Computed values

Q: What does DFT-PBEsol give for Sc$_2$ZnAl$_2$(100) (P4/mbm) (9.8 Å thin film)?
A: The surface formation energy is 1.59 J/m^2.

Q: What does DFT-r2SCAN give for Ta$_4$Ga$_2$N(100) (Pbam) (3.6 Å thin film)?
A: The surface formation energy is 2.61 J/m^2.

Q: What does DFT-PBEsol give for the (110) surface of YAg2Al (Fm-3m) (4.8 Å film)?
A: The surface formation energy is 1.16 J/m^2.

Task: estimate the SevenNet-l3i5 (machine-learned potential) result for wurtzite CdO(10$\bar{1}$0) (P6$_3$mc) (12.6 Å thin film).
Answer: surface formation energy 0.68 J/m^2
Experimentally, CdO (Fm-3m) has a mean surface energy of 0.5 J/m² (rough surface enthalpy from heat of dissolution of powder, heat of solution calorimetry).

Task: estimate the PET-OMat-S+D3(BJ) (machine-learned potential) result for MgHN(110) (Ama2) (7.0 Å thin film).
Answer: surface formation energy 1.29 J/m^2

Q: What does PET-OMat-S (machine-learned potential) give for VRh$_2$Pt(100) (Ama2) (8.6 Å thin film)?
A: The surface formation energy is 2.00 J/m^2.

Task: estimate the MACE-MPA-0 (machine-learned potential) result for the (001) surface of Sr5Se4Te (I4/m) (6.3 Å film).
Answer: surface formation energy 0.31 J/m^2

Q: What does DFT-PBEsol give for Y$_2$Pt$_2$In(100) (P4/mbm) (7.7 Å thin film)?
A: The surface formation energy is 1.55 J/m^2.

Q: What does DFT-r2SCAN give for CaTl$_2$Br$_4$(100) (C2/m) (18.3 Å thin film)?
A: The surface formation energy is 0.10 J/m^2.

Q: What does DFT-r2SCAN give for Pr$_2$O$_2$Te(100) (I4/mmm) (4.0 Å thin film)?
A: The surface formation energy is 0.65 J/m^2.

Q: What does DFT-HSE06 give for PbSnPo$_2$(10$\bar{1}$0) (R$\bar{3}$m) (8.0 Å thin film)?
A: The surface formation energy is 0.25 J/m^2.

Task: estimate the DFT-HSE06 result for MnPt$_3$Cu(010) (Cmcm) (9.2 Å thin film) (remark: not the ground state; doubtful: it includes the strain energy of another functional's geometry).
Answer: surface formation energy 1.71 J/m^2